DFT results

1. Nb3Au (P4/mmm): LDA+SOC N(E) within ~0.2 eV of E_F 0.963 states/eV per atom, mean carrier speed at the Fermi energy 3.427 10⁵ m/s
2. B2Cl3I3 (P-6): LDA (remark: doubtful: it relaxed to a cell whose proportions differ from the given one's by over 8%) electron effective mass m* 1.92 m0
3. Cd2InBiO6 (R3): MACE-MPA-0 (machine-learned potential) formation energy per atom -1.27 eV per atom
4. Cu2CdGeS2Te2 (Fmm2): r2SCAN (remark: doubtful: the gap is so narrow that the bands may be inverted) electron effective mass m* 0.08 m0
5. L12 NbIr3: rev-vdW-DF2 N(E) within ~0.2 eV of E_F 0.409 states/eV per atom, mean carrier speed at the Fermi energy 5.999 10⁵ m/s
6. Lu2C3N6 (R32): HSE06 computed band gap 4.95 eV
7. pyrite-type MgSe2 (Pa-3): PBEsol mass density 4.568 g/cm³, nearest-neighbor distance averaged over all atoms 2.492 angstrom, a 6.423 angstrom, shortest Mg nearest-neighbor distance 2.704 angstrom
8. Ag7AuSn2Sb2 (Fmm2): PBEsol mean atomic volume 20.1 Å³ per atom
9. SrCoO6I (P312): PBEsol elastic constant C33 130.4 GPa, elastic constant C44 44.52 GPa, Voigt-Reuss-Hill Poisson ratio ν_VRH 0.293, polycrystalline P-wave velocity 5.850 km/s, transverse elastic wave velocity in the polycrystal 3.166 km/s, Debye temperature (elastic) 446.0 K
10. FeAuF6 (R-3): PBEsol+SOC largest atomic spin magnetic moment 3.718 μ_B, maximum on-site orbital magnetic moment (absolute value) 0.343 μ_B
11. V4ZrS5Se5 (P3m1): LDA N(E) within ~0.4 eV of E_F 0.708 states/eV per atom, spin polarisation near the Fermi level 27.38 %, largest atomic spin magnetic moment 0.957 μ_B
12. Rb2NaInF6 (I4/m), +3.6% biaxial strain parallel to (110), zero out-of-plane strain: PBEsol average high-frequency dielectric constant 2.133, static refractive index n(0) averaged over directions 1.461
13. CaRu2SiGe (I4mm), cell parameters taken from CaCo2SiGe: r2SCAN nearest-neighbor distance averaged over all atoms 2.454 angstrom, average Ru-site bond length (4 nearest neighbors) 2.346 angstrom
14. SnSi4C3Ge2 (Cm): PET-OMAD-S (machine-learned potential) lowest ω_opt(Γ) (< 0 if imaginary) 97.26 cm⁻¹
15. Sr4Sb2O (I4mm): r2SCAN ε(0) 24.8
16. Ba2CN2Cl2 (C2/m): PET-OMAD-S (machine-learned potential) (remark: without LO-TO splitting) ω_max(Γ) 1974 cm⁻¹
17. Mo2ZrN (Cmmm): HISS lowest ω_opt(Γ) (< 0 if imaginary) 100.7 cm⁻¹
18. BaSrCaFeSe6 (F-43m): vdW-DF-cx (remark: doubtful: it includes the strain energy of another functional's geometry) formation energy per atom -1.17 eV per atom
19. Mo2SnPbO8 (P21): LDA (remark: doubtful: it includes the strain energy of another functional's geometry) ΔE_mix vs. P213 MoSnO4 and P213 MoPbO4 -1.626 meV/atom
20. ScHfAu2 (Fm-3m): PET-OMat-S (machine-learned potential) Hill-averaged shear modulus G_H 31.41 GPa, VRH Young's modulus 86.84 GPa, elastic constant C11 172.8 GPa, elastic constant C12 85.74 GPa, elastic constant C13 110.3 GPa, elastic constant C33 148.5 GPa
21. Y3Fe2Hg (P4/mmm): HSE06 (remark: not the ground state; doubtful) lowest ω_opt(Γ) (< 0 if imaginary) 61.16 cm⁻¹
22. SnHg3S4 (P-43m): HSE06 (remark: without LO-TO splitting) ω_max(Γ) 267 cm⁻¹
23. HfZr5C3N3 (P3m1): LDA (remark: doubtful: it includes the strain energy of another functional's geometry) formation energy per atom -1.43 eV per atom
24. In4S2Te3Se (P1), +1% biaxial strain parallel to (010): HSE06 lowest ω_opt(Γ) (< 0 if imaginary) 35.20 cm⁻¹